compound & space group & method & remark & result \\
\hline
Fe2VO5 & C2/c & r2SCAN+U & - & degree of spin polarisation of a current flowing in the best direction 0.00 %; largest altermagnetic splitting between spin-up and spin-down bands 0.00 eV; average altermagnetic spin splitting 0.000 eV; stabilization energy of the best altermagnetic state over the best non-altermagnetic state -11.9 meV per magnetic atom \\
La3MoO6 & R-3, no. 148 & r2SCAN+U & not an altermagnet & degree of spin polarisation of a current flowing in the best direction 0.00 %; largest altermagnetic splitting between spin-up and spin-down bands 0.00 eV; average altermagnetic spin splitting 0.000 eV \\